Formula; Symmetry; System; Functional; Remark; E_surf [J/m²]
ordered CuIn0.5Al0.5SSe(100) surface; #5; thickness t = 11.0 Å; hybrid DFT (HSE06); -; 0.9
Ag5F4Br(100) surface; #87; thickness t = 7.8 Å; hybrid DFT (HSE06); doubtful: the cells may differ in a second way, such as a distortion that only some of them made, so their differences needn't come from the stated change; 0.2
NaHgSe(010) surface; #12; thickness t = 5.4 Å; hybrid DFT (HSE06); -; 0.2
Ti2NbIn(110) surface; #123; thickness t = 7.1 Å; DFT (PBEsol); -; 1.9
NaHClBr(010) surface; #8; thickness t = 8.8 Å; DFT (PBEsol); -; 0.1
Ir3Zn(11-20) surface; #187; thickness t = 5.4 Å; MACE-MPA-0 (machine-learned potential); -; 2.3
YHfNi; P4/nmm; (100) surface, 13.3 Å film; r2SCAN+rVV10; doubtful: it includes the strain energy of another functional's geometry; 1.8
ScNi8P2; C2/m; (001) surface, 6.7 Å film; MACE-MPA-0 (machine-learned potential); -; 2.1
NaRhS2; P-3m1; (10-10) surface, 9.3 Å film; DFT (r2SCAN); -; 0.8
Cd3Zn2SeTe4; Imm2; (010) surface, 4.4 Å film; DFT (PBEsol); -; 0.3
ordered W0.5Mo0.5(111) surface; #227; thickness t = 10.9 Å; r2SCAN+SOC; -; 3.7
MgTaIrZn(110) surface; #216; thickness t = 4.4 Å; GAM; doubtful: it includes the strain energy of another functional's geometry; 2.0
BaSn5Te6(010) surface; #12; thickness t = 20.4 Å; hybrid DFT (HSE06); doubtful: it includes the strain energy of another functional's geometry; 0.3
Pt5Cu4; I4/mmm; (110) surface, 11.4 Å film; PET-OMAD-S (machine-learned potential); -; 1.9
V4Au2CN; P-3m1; (10-10) surface, 12.6 Å film; PET-OMat-S (machine-learned potential); -; 2.2
SrCuGa2Al(100) surface; #119; thickness t = 6.3 Å; hybrid DFT (HSE06); doubtful: it includes the strain energy of another functional's geometry; 1.0
Pd3Se; I-4; (110) surface, 14.3 Å film; hybrid DFT (HSE06); doubtful: it includes the strain energy of another functional's geometry; 1.1
MgLaCu2(10-10) surface; #194; thickness t = 11.9 Å; DFT (r2SCAN); -; 1.3
Ti4VIr3(100) surface; #139; thickness t = 4.3 Å; hybrid DFT (HSE06); doubtful: it includes the strain energy of another functional's geometry; 2.1
Zr4AuGaN2; P-6m2; (11-20) surface, 8.1 Å film; DFT (PBEsol); -; 1.9
PtAu3In2(100) surface; #12; thickness t = 12.7 Å; DFT-LDA; doubtful: it includes the strain energy of another functional's geometry; 1.3
CaTaNO2; I4/mcm; (100) surface, 8.1 Å film; HSEsol; doubtful: it includes the strain energy of another functional's geometry; 1.4
La2PtSn2; C2/m; (010) surface, 4.6 Å film; BEEF-vdW; doubtful: it includes the strain energy of another functional's geometry; 1.0
Nb2WMo8; C2/m; (110) surface, 9.3 Å film; MACE-MPA-0 (machine-learned potential); -; 3.2